Calculated properties

Within r²SCAN+rVV10, triclinic CrW5Os2S8 [P1] (remark: doubtful: it includes the strain energy of another functional's geometry) is found to have a ΔE_f of -0.30 eV/atom. Within rev-vdW-DF2, the trigonal Y3Ag2Al(10-10) surface [P-3m1] (13.1 Å film) is found to have a density of states N(E) averaged over approximately E_F ± 0.2 eV of 0.933 states/eV per atom. the monoclinic GaVO4(001) surface [C2/m] (12.4 Å film) was studied in r2SCAN meta-GGA, where its electron affinity equals 4.84 eV. HgTl2PbBr4 [C2/m] was studied in PBEsol+D3(BJ) (remark: doubtful: it relaxed to a cell whose proportions differ from the given one's by over 8%), where its mean atomic volume equals 30.0 Å^3/atom. Within r2SCAN meta-GGA, hexagonal Hf6AuAs2 [P-62m] is found to have a density of states N(E) averaged over approximately E_F ± 0.2 eV of 0.519 states/eV per atom. Sr6AlSb2 [P-62m] was studied in PET-OMat-S (machine-learned potential), where its Voigt–Reuss–Hill shear modulus equals 16.45 GPa, its Hill Young's modulus E_H equals 41.06 GPa, its C11 equals 47.81 GPa, its C12 equals 20.88 GPa, its C13 equals 16.22 GPa and its C33 equals 42.92 GPa. orthorhombic SrAg2Al2 [Cmme] was studied in HSE06 hybrid DFT, where its density of states N(E) averaged over approximately E_F ± 0.4 eV equals 0.421 states/eV per atom. Within vdW-DF, As on the Ge site (3-fold site) in triclinic Ge2SbSe3 [P-1] (1 in 12) is found to have a density of states N(E) averaged over approximately E_F ± 0.4 eV of 0.210 states/eV per atom. monoclinic Ta4WC2N3 [Cm] was studied in DFT (PBEsol), where its density of states N(E) averaged over approximately E_F ± 0.4 eV equals 0.322 states/eV per atom. Within optB88-vdW, the hexagonal perovskite BaNiO3(11-20) surface (11.2 Å film) is found to have a calculated energy band gap of 0.70 eV. A neutral Ca vacancy in CaCuO2 [Cmmm] (32-atom cell) was studied in r²SCAN+D4, where its density of states N(E) averaged over approximately E_F ± 0.4 eV equals 0.533 states/eV per atom. The (010) surface of orthorhombic-I HfO2 [Pbca] (15.0 Å film) was studied in HSE06 hybrid DFT, where its average nearest-neighbour interatomic distance equals 2.065 Å, its film thickness t from the outermost nuclear positions equals 14.21 Å and its shortest nearest-neighbor distance equals 1.968 Å. A neutral vacancy on the Te sublattice (site 5 of 6) in a sheet of Bi5SbSe3Te6 (30-atom cell) was studied in DFT (PBEsol) (remark: doubtful), where its ionization potential equals 4.65 eV. A neutral native Ag interstitial in tetragonal Ag2CuSnSe4 [I-4] (32-atom cell) was studied in HSE06 hybrid DFT, where its density of states N(E) averaged over approximately E_F ± 0.4 eV equals 0.415 states/eV per atom. Within DFT (PBEsol), cubic RhPS [P213] (remark: doubtful: two programs disagree under PBEsol) is found to have a k (589 nm) of 1.724. Within DFT (PBEsol), Al substituting for Zn (next to 2 Ag, 2 Ti and 8 Zn) in TiAgZn6 [P4/mmm] (1 in 24) is found to have a substitutional energy of 0.00 eV.